formula  symmetry  case  functional  result
B2 RuSc  -  -2.4% uniaxial strain along [001]  DFT (r2SCAN)  density of states N(E) averaged over approximately E_F ± 0.2 eV 0.834 states/eV per atom; Fermi velocity averaged over the Fermi surface 5.567 10⁵ m/s
Nb2CuAl  Pmmm  +2% biaxial strain in the (001) plane  WC  density of states N(E) averaged over approximately E_F ± 0.2 eV 0.687 states/eV per atom; Fermi velocity averaged over the Fermi surface 3.705 10⁵ m/s; mean in-plane stress (negative in compression) 4.308 GPa